DFT results

## Si (space group Fd-3m), Zn on Si's site at the 30° Shockley partial, Burgers vector 1/6⟨112⟩, line along ⟨110⟩, glide plane (111), core structure: glide set, with its core atoms paired along the line, one defect per 15.4 Å of line
dielectric-dependent r2SCAN hybrid on r2SCAN geometries results
remark: the same calculation in r2SCAN missed its lab check
dislocation binding energy with the Fermi level at the middle of the band gap, positive if attractive, defect charge -1 in the bulk and 0 at the dislocation core: 0.82 eV

## GaN (space group P63mc), interstitial N at the perfect basal screw dislocation, Burgers vector 1/3⟨11-20⟩, line along ⟨11-20⟩, core structure: shuffle set, in the middle of a six-membered ring, one defect per 12.7 Å of line
dielectric-dependent r2SCAN hybrid on r2SCAN geometries results
remark: the same calculation in r2SCAN missed its lab check in Si
dislocation binding energy with the Fermi level at the middle of the band gap, positive if attractive, defect charge +1 in the bulk and 0 at the dislocation core: 2.57 eV

## SiC (space group P63mc), Si-site V at the Si-core 90° partial (Shockley type, basal plane), 4H polytype, Burgers vector 1/3⟨1-100⟩, line along ⟨11-20⟩, glide plane (0001), core structure: glide set, with the single-period reconstruction, one defect per 12.3 Å of line
r2SCAN results
remark: this method missed its lab check in Si
dislocation binding energy of the defect with charge 0, positive if attractive: 1.03 eV
dislocation binding energy of the defect with charge +1, positive if attractive: 0.84 eV
dislocation binding energy of the defect with charge -1, positive if attractive: 1.04 eV

## BAs (space group F-43m), O substituting for As at the B core of a 90° Shockley partial, Burgers vector 1/6⟨112⟩, line along ⟨110⟩, glide plane (111), core structure: glide set, with the double-period reconstruction, one defect per 13.5 Å of line
HSE06 on r2SCAN geometries results
remark: the same calculation in r2SCAN missed its lab check in Si; includes the potential of a charged line, which depends on the cell; an electronic state is unsure
dislocation binding energy with the Fermi level at the middle of the band gap, positive if attractive, defect charge 0 in the bulk and +1 at the dislocation core: 2.16 eV
dislocation binding energy of the defect with charge +1, positive if attractive: 2.64 eV

## InP (space group F-43m), Ge substituting for P at the In core of a 90° Shockley partial, Burgers vector 1/6⟨112⟩, line along ⟨110⟩, glide plane (111), core structure: glide set, with the double-period reconstruction, one defect per 16.7 Å of line
r2SCAN results
remark: this method missed its lab check in Si; includes the potential of a charged line, which depends on the cell
binding energy of the defect to the dislocation, positive for attraction, Fermi level 64% of the way from VBM to CBM, charge state +1 at the core vs -1 in the bulk: 0.73 eV
dislocation binding energy of the defect with charge +1, positive if attractive: 1.96 eV
dislocation binding energy of the defect with charge -1, positive if attractive: 0.32 eV

## GaAs (space group F-43m), Ni substituting for Ga at the As core of a 90° Shockley partial, Burgers vector 1/6⟨112⟩, line along ⟨110⟩, glide plane (111), core structure: glide set, with the double-period reconstruction, one defect per 16.0 Å of line
r2SCAN results
remark: this method missed its lab check in Si; includes the potential of a charged line, which depends on the cell
E_b to the dislocation (E_b > 0 attractive), E_F − E_VBM = 0.2 eV: 0.77 eV
E_b to the dislocation (E_b > 0 attractive), E_F − E_VBM = 0.82 eV: 1.24 eV

## GaSb (space group F-43m), Be_Ga at the Ga core of the 30° Shockley partial dislocation, Burgers vector 1/6⟨112⟩, line along ⟨110⟩, glide plane (111), core structure: glide set, with its core atoms paired along the line, one defect per 17.3 Å of line
HSE06 on r2SCAN geometries results
remark: the same calculation in r2SCAN missed its lab check in Si; includes the potential of a charged line, which depends on the cell; an electronic state is unsure
E_b to the dislocation (E_b > 0 attractive), E_F − E_VBM = 0.1 eV: 0.29 eV
E_b to the dislocation (E_b > 0 attractive), E_F − E_VBM = 0.69 eV: -0.08 eV

## AlSb (space group F-43m), O on Sb's site at the Al core of the 90° Shockley partial, Burgers vector 1/6⟨112⟩, line along ⟨110⟩, glide plane (111), core structure: glide set, with the double-period reconstruction, one defect per 17.5 Å of line
HSE06 on r2SCAN geometries results
remark: the same calculation in r2SCAN missed its lab check in Si; the core shifts or is rebuilt, so it depends on the defects' spacing; includes the potential of a charged line, which depends on the cell
E_b to the dislocation (E_b > 0 attractive), E_F − E_VBM = 0.37 eV: 1.36 eV
E_b to the dislocation (E_b > 0 attractive), E_F − E_VBM = 1.15 eV: 0.97 eV